First-principles data

orthorhombic Zn₂AlO₂N in No. 29; r²SCAN; volume: 11.3 Å³/atom